* Mo(110) (bare) versus SiOCH, represented by methylated amorphous SiO2 with 2.8 Si–CH3 and 1.4 OH per nm², initial uptake of MoCl5 after the inhibitor butylphosphonic acid (100 Pa; a full layer wherever it stays), P_prec = 10 Pa: transition-state theory on rev-vdW-DF2//r2SCAN+rVV10 (no better than guessing on published processes) (remark: this method missed its lab check on sticking probabilities; first steps on ideal surfaces, not a film's selectivity; one patch of a glass that a learned potential made; the slab may have a lower form; this approach missed its lab check on selectivity) log10 of the uptake rate ratio of Mo(110) to SiOCH at 250 °C -40.5